Simulation summary

Calculations on the Si-N pair (SiLa–NO) in A-type La2O3 (charge +3, spin 1/2, on the O site with 4 La at a mean 2.39 Å, about C1 symmetry, nucleus: La with 7 O at 2.33 to 2.80 Å and 1 N at 3.01 Å, 3.01 Å from the atom with the most spin) with HSE06 (remark: the isotropic part lacks core polarization) yield a smallest-magnitude principal value of the ¹³⁹La hyperfine tensor of -12.2 MHz, a lanthanum-139 principal hyperfine constant A_2 (second largest in magnitude) of -17.2 MHz and a ¹³⁹La A-tensor principal component (largest in magnitude) of -22.6 MHz.